We ran r2SCAN meta-GGA on Zn2SeS in P-4m2 (temperature: 300) and found that its κ_ph ∥ c (300 K, BTE, r2SCAN) is 16.88 W m-1 K-1.
When La2FeRhO6 in P21/c is calculated with r2SCAN+U, the shear elastic modulus is 70 GPa and the Young modulus is 187 GPa.
When AgGa2Si2AsP4 in C2 (temperature: 300, grain: 50) is calculated with HSE06 hybrid DFT, the lattice part of the thermal conductivity parallel to c at room temperature (Boltzmann transport theory, HSE06 hybrid DFT) is 12.98 W m-1 K-1 and the ratio of polycrystalline to single-crystal lattice thermal conductivity for 50 nm grains at room temperature in HSE06 is 23 %.
We ran r2SCAN meta-GGA on ZrTi2Nb4In in P4/mmm and found that its α²F-weighted log-average phonon energy from r2SCAN is 15.1 meV, its r2SCAN London penetration depth λ_L in the clean limit is 61 nm, its intrinsic coherence length ξ_0 from r²SCAN is 28 nm, its r2SCAN superconducting gap anisotropy on the Fermi surface is 43 % and its electron–phonon coupling constant times mean square phonon energy in r2SCAN is 278 meV².
We ran optB86b-vdW on Li2BaIr in Cmcm and found that its net magnetic moment μ is 0.0 μB/atom.
We ran r2SCAN meta-GGA on a PbGe5O12(11-24) slab in P-31m and found that its specific surface energy is 1.1 J/m2.
We ran r2SCAN meta-GGA on YCo2Si2 in P4/nmm and found that its volume per atom is 14 Å3/atom.
We ran r2SCAN meta-GGA on A15 Ta3Sn and found that its shear elastic modulus is 38 GPa and its Young modulus is 106 GPa.